First-principles data

| crystal | system | method | remark | momentum-transfer cross section (at 100 eV) [Å²] | momentum-transfer cross section (at 300 eV) [Å²] | momentum-transfer cross section (at 1000 eV) [Å²] | momentum-transfer cross section (at 3000 eV) [Å²] |
|---|---|---|---|---|---|---|---|
| neutral Mg atom interacting with a neutral Mn atom in vacuum | collision treated classically, repulsive wall only, lowest state found, as a function of relative translational energy | scalar-relativistic Hartree-Fock | not checked against measurements | 3.05 | 1.68 | 0.748 | 0.341 |